According to r²SCAN+rVV10, Sn₃Te₄ (R-3m, no. 166) has a density of states N(E) averaged over approximately EF ± 0.4 eV of 0.504 states/eV per atom.

At the HSE03 level, Ti2GaN (P63/mmc) shows a density of states N(E) averaged over approximately EF ± 0.4 eV of 0.336 states/eV per atom.

According to DFT (PBEsol), Nb-site Ru (RuNb) in Nb₃S₄ (P6₃/m, no. 176) (sublattice concentration 1/12) has a density of states N(E) averaged over approximately EF ± 0.4 eV of 0.400 states/eV per atom.

According to DFT (PBEsol), Mo₃IrPt₂ (P2/m, no. 10) has a density of states N(E) averaged over approximately EF ± 0.4 eV of 0.592 states/eV per atom.